Computed values

## Ag₂Cr₃TaS₈ [P222₁]
r²SCAN results
density of states at the Fermi energy: 0.12 per eV per atom

## Gd3PuB24 [P4/mmm]
r²SCAN results
density of states at the Fermi energy: 0.17 per eV per atom

## Ba2InZrO6 [Fm-3m]
r²SCAN results
density of states at the Fermi energy: 0.56 per eV per atom

## CaRh₂GeSi [I4mm]
r²SCAN results
density of states at the Fermi energy: 0.27 per eV per atom

## Ba4InO [Cmcm]
r²SCAN+rVV10 results
density of states at the Fermi energy: 0.20 per eV per atom

## Cu2MnCr3O8 [R-3m]
r²SCAN+U results
density of states at the Fermi energy: 0.17 per eV per atom

## Ca₂Pd₄GeAs₃ [P4̄m2]
r²SCAN results
density of states at the Fermi energy: 0.49 per eV per atom

## Y6Zn2In [Immm]
r²SCAN results
density of states at the Fermi energy: 0.76 per eV per atom

## Li₄MnNp₃Se₈ [R3̄m]
r²SCAN results
density of states at the Fermi energy: 0.17 per eV per atom

## YTaSi [P4/nmm]
r²SCAN results
density of states at the Fermi energy: 0.33 per eV per atom

## Sr₂FeGeN [P2₁/m]
r²SCAN results
density of states at the Fermi energy: 0.17 per eV per atom

## Pd₇AuGa₂ [I4/mmm]
r²SCAN results
density of states at the Fermi energy: 0.36 per eV per atom

## MgZrAu2 [P4/mmm]
r²SCAN results
density of states at the Fermi energy: 0.48 per eV per atom

## Ba₂Sr₃Sb₃ [P6₃/mcm]
r²SCAN+rVV10 results
density of states at the Fermi energy: 0.13 per eV per atom

## BaYPd2P2 [P-3m1]
r²SCAN results
density of states at the Fermi energy: 0.22 per eV per atom

## NiRh₃Se₈ [C2/m]
r²SCAN+rVV10 results
density of states at the Fermi energy: 0.47 per eV per atom

## La₃NiSn₃ [C2/m]
r²SCAN results
density of states at the Fermi energy: 0.63 per eV per atom

## Co₅Pt [P4/mmm]
r²SCAN results
density of states at the Fermi energy: 0.77 per eV per atom

## Zr₂Ta₄In₃C₃ [C2/c]
r²SCAN results
density of states at the Fermi energy: 0.29 per eV per atom

## Ca₂LaNi [Amm2]
r²SCAN results
density of states at the Fermi energy: 0.78 per eV per atom

## FrLuCuS3 [Cmcm]
r²SCAN+rVV10 results
density of states at the Fermi energy: 0.51 per eV per atom

## 6H-BaFeO₃ [P6₃/mmc]
r²SCAN+U results
density of states at the Fermi energy: 0.21 per eV per atom

## L21 TbAu₂In
r²SCAN results
density of states at the Fermi energy: 0.38 per eV per atom

## La5PSe4 [I4/mmm]
r²SCAN+rVV10 results
density of states at the Fermi energy: 0.53 per eV per atom

## Ba₆BiSe₂At₃ [C2/m]
r²SCAN+rVV10 results
density of states at the Fermi energy: 0.44 per eV per atom

## Ba₂Zn₃Al₅ [Ibam]
r²SCAN results
density of states at the Fermi energy: 0.39 per eV per atom

## MnAs₄ [C2/m]
r²SCAN results
density of states at the Fermi energy: 0.40 per eV per atom

## TiTaB2 [Amm2]
r²SCAN results
density of states at the Fermi energy: 0.36 per eV per atom

## LaPdPb [P-62m]
r²SCAN results
density of states at the Fermi energy: 0.31 per eV per atom

## SrCaAgZn [Amm2]
r²SCAN results
density of states at the Fermi energy: 0.62 per eV per atom

## SrAuZn2Ga [Imm2]
r²SCAN results
density of states at the Fermi energy: 0.49 per eV per atom

## Ca₃Ag₂InAl₆ [R3̄m]
r²SCAN results
density of states at the Fermi energy: 0.38 per eV per atom